Ge5SiP6 (Cm), +2.4% strain along the [100] axis, no transverse cell relaxation | PBE+D3(BJ) | average nearest-neighbour interatomic distance 2.350 Å | minimum first-shell distance around Ge 2.364 Å | longest center-to-vertex distance in the Ge coordination polyhedron 2.501 Å
HgCdSTe (P3m1) | optB88-vdW (remark: doubtful: it includes the strain energy of another functional's geometry) | formation energy from the elements -0.3 eV/atom
Ge3N4 (P31c), +3.6% uniaxial strain along [0001] | DFT-PBEsol | effective mass of electrons 0.24 m₀
δ′-Ti2N (I41/amd), +1.6% biaxial strain in the (001) plane | GFN1-xTB (tight binding) | strain energy E_s 3.924 meV/atom | mean in-plane stress (negative in compression) 2.980 GPa